At the rev-vdW-DF2//r2SCAN+rVV10 level, BuNH2 adsorbed on dried amorphous SiO2, with strained, exposed Si and 1.4 free OH per nm² (adsorbed as the whole molecule, 0.69 per square nanometre) (remark: the same calculation in r2SCAN+rVV10 missed its lab check; one small patch, and a learned potential made the glass; the surface is metastable, as it has a lower form) shows an adsorption energy, negative when adsorption is favourable of -1.99 eV.
According to HSE06-D3//r2SCAN+rVV10, GeCl4 adsorbed on β-Si3N4(0001) with 6.0 NH2 and 6.0 NH per nm² (coverage 0.67 per nm², intact) (remark: not checked against measurements; a bond of the surface opens) has an adsorption energy, negative when adsorption is favourable of -0.75 eV.
According to r2SCAN+rVV10, ZnCl2/hydroxylated β-Ga2O3(010) with terminal and bridging OH coverages of 5.8 and 5.8 nm⁻² respectively (adsorbed as the whole molecule, 0.73 per square nanometre) (remark: not checked against measurements; partly dissociated, with a bond stretched by over 18%) has an adsorption energy, negative when adsorption is favourable of -2.02 eV.
According to optB88-vdW//rev-vdW-DF2, Al(CH2CHCH2)Cl2/RhAl(110) with mixed Al/Rh termination (remark: the same calculation in rev-vdW-DF2 missed its lab check) has a surface binding energy of the adsorbate, Eb (negative if bound) of -2.48 eV and an E_form using solid Al and CH4, HCl and H2 gases as references of -1.51 eV.
At the RPBE level, HI adsorbed on the clean Ru(0001) surface (adsorbed as the whole molecule, 0.99 per square nanometre) (remark: the same calculation in r2SCAN+rVV10 missed its lab check; at best metastable, as a reacted form is lower in r2SCAN+rVV10) shows an adsorption energy, negative when adsorption is favourable of -0.22 eV.
At the rev-vdW-DF2 level, AlH3(N(CH3)3) adsorbed on Al-terminated RuAl(100) precovered with 22.3 Ru per nm² (slab area 1.07 × 10⁻¹⁴ cm² per cell) (remark: this method missed its lab check on clean surfaces; a bond is so stretched that an adsorbate may be little more than its pieces; the program warned about an electronic state; a pose with a barely broken bond is lower; an adsorbed state may be short-lived; it may split as it lands; the layer is metastable) shows a surface binding energy of the adsorbate, Eb (negative if bound) of -5.70 eV and a ΔE_ads relative to the clean surface (positive = weaker adsorption) of -3.59 eV.
According to optB88-vdW//rev-vdW-DF2, fluorine adatom on silicon-precovered iridium (211) (16.4 × 10¹⁴ Si atoms/cm²) (slab area 1.09 × 10⁻¹⁴ cm² per cell) (remark: the same calculation in rev-vdW-DF2 missed its lab check on clean surfaces; the surface itself rearranges; the layer is metastable) has a surface binding energy of the adsorbate, Eb (negative if bound) of -5.61 eV and a ΔE_ads relative to the clean surface (positive = weaker adsorption) of -1.39 eV.
At the RPBE//rev-vdW-DF2 level, NH3* on NiSi(010) (Ni/Si termination, cell with b < a < c) (remark: the same calculation in rev-vdW-DF2 missed its lab check) shows a surface binding energy of the adsorbate, Eb (negative if bound) of -0.60 eV.
According to ωB97M-V//r2SCAN+rVV10, atomic O adsorbed on hydroxylated α-Al2O3(0001), with 5.1 terminal OH and 5.1 bridging OH per nm² (coverage 0.73 per nm²) (remark: not checked against measurements; a bond of the surface opens) has an adsorption energy, negative when adsorption is favourable of -1.65 eV and an adsorption energy E_ads, with ½ E(O2) as the adsorbate reference of 1.03 eV.
According to optB88-vdW//rev-vdW-DF2, N2 on Mo(110) with 23.2 preadsorbed B atoms per nm² (slab area 1.12 × 10⁻¹⁴ cm² per cell) (remark: the same calculation in rev-vdW-DF2 missed its lab check on clean surfaces) has a surface binding energy of the adsorbate, Eb (negative if bound) of -0.58 eV and a ΔE_ads relative to the clean surface (positive = weaker adsorption) of 0.92 eV.
At the r2SCAN+rVV10//rev-vdW-DF2 level, CH3CH2CH2CH3 on Pt(111) (remark: the same calculation in rev-vdW-DF2 missed its lab check) shows a surface binding energy of the adsorbate, Eb (negative if bound) of -0.73 eV and a ΔEf [CH4(g)/H2(g) reference] of 1.48 eV.
According to HSE06-D3//r2SCAN+rVV10, Co(CO)3(NO)-adsorbed hydroxylated anatase TiO2 (001) surface, 4.7 terminal OH groups/nm² (adsorbed as the whole molecule, 0.78 per square nanometre) (remark: not checked against measurements; the real surface's reconstruction is left out) has an adsorption energy, negative when adsorption is favourable of -0.67 eV.
According to RPA@PBEsol//r2SCAN+rVV10, AlMe3 adsorbed on hydroxylated monoclinic HfO2(-111), with 2.3 terminal OH and 2.3 bridging OH per nm² (adsorbed as the whole molecule, 0.76 per square nanometre) (remark: not checked against measurements; counts from the monomer, though the vapour can be largely dimers) has an adsorption energy, negative when adsorption is favourable of -1.83 eV.
At the rev-vdW-DF2 level, HNEt2 adsorbed on bare W(110) (adsorbed as the whole molecule, 0.88 per square nanometre) (remark: the same calculation in r2SCAN+rVV10 missed its lab check) shows an adsorption energy, negative when adsorption is favourable of -1.42 eV.
At the optB88-vdW//rev-vdW-DF2 level, SiCl4 on Ni-terminated δ-Ni2Si(100), axes b < a < c (remark: the same calculation in rev-vdW-DF2 missed its lab check) shows a surface binding energy of the adsorbate, Eb (negative if bound) of -0.99 eV and a formation energy w.r.t. HCl(g) + SiH4(g) + H2(g) of -4.24 eV.
At the optB88-vdW//rev-vdW-DF2 level, CH2CHCCH adsorbed on Cu(111) (remark: the same calculation in rev-vdW-DF2 missed its lab check) shows a surface binding energy of the adsorbate, Eb (negative if bound) of -1.33 eV and a ΔEf [CH4(g)/H2(g) reference] of 5.47 eV.
According to r2SCAN+rVV10, NH3 on 2×1-reconstructed Si0.5Ge0.5(100) with both atoms of each dimer capped by one H (adsorbed as the whole molecule, 0.82 per square nanometre) (remark: not checked against measurements; one random arrangement of the alloy) has an adsorption energy, negative when adsorption is favourable of -0.27 eV.
According to optB88-vdW//rev-vdW-DF2, Co(CO)3(NO) adsorbed on the Si-terminated CoSi2(111) surface precovered with 16.1 Si atoms/nm² (slab area 1.12 × 10⁻¹⁴ cm² per cell) (remark: the same calculation in rev-vdW-DF2 missed its lab check on clean surfaces) has a surface binding energy of the adsorbate, Eb (negative if bound) of -0.92 eV.
At the HSE06-D3//r2SCAN+rVV10 level, CF on clean Si(100)-p(2×2) with buckled dimers (adsorbed as the whole molecule, 0.85 per square nanometre) (remark: the same calculation in r2SCAN+rVV10 missed its lab check; at best metastable, as a reacted form is lower in r2SCAN+rVV10) shows an adsorption energy, negative when adsorption is favourable of -3.38 eV.
According to ωB97M-V//r2SCAN+rVV10, S on freestanding ML-MoS2 (surface coverage 0.72 /nm²) (remark: not checked against measurements) has an adsorption energy, negative when adsorption is favourable of -1.70 eV.
At the rev-vdW-DF2 level, CH4 adsorbed on bare Ti(0001) (coverage 0.84 per nm², intact) (remark: the same calculation in r2SCAN+rVV10 missed its lab check; the program warned about an electronic state) shows an adsorption energy, negative when adsorption is favourable of -0.20 eV.
According to optB88-vdW//rev-vdW-DF2, CH3 adsorbed on Al/Ni-terminated NiAl(110) precovered with 8.5 CH3 per nm² (0.94 nm² cell) (remark: the same calculation in rev-vdW-DF2 missed its lab check on clean surfaces) has a surface binding energy of the adsorbate, Eb (negative if bound) of -0.81 eV and a ΔE_ads relative to the clean surface (positive = weaker adsorption) of 0.78 eV.
According to RPBE//rev-vdW-DF2, CH3 adsorbed on Al-terminated θ-CuAl2(001) precovered with 2.2 acac per nm² (1.83 nm² cell, acac: acetylacetonate) (remark: the same calculation in rev-vdW-DF2 missed its lab check on clean surfaces; the surface itself rearranges; the layer rearranges into a higher form than its reference, and a lower one may exist; the layer has a lower arrangement that the search missed) has a surface binding energy of the adsorbate, Eb (negative if bound) of -1.29 eV.
According to HSE06-D3//r2SCAN+rVV10, H2O/hydroxylated bixbyite Y2O3(111), bridging OH density 3.1 nm⁻² (adsorbed as the whole molecule, 0.52 per square nanometre) (remark: not checked against measurements; at best metastable, as a reacted form is lower in r2SCAN+rVV10; a bond of the surface opens) has an adsorption energy, negative when adsorption is favourable of -1.08 eV.